Computed values

rev-vdW-DF2 gives the cubic ZrN (001) surface (11.4 Å thick layer) a work function of 2.5 eV. In the lab, ZrN (Fm-3m) shows a work function of 3.9 eV.
revPBE predicts that the corundum-type Rh2O3 (0001) surface (4.7 Å thick layer) has a work function of 5.0 eV.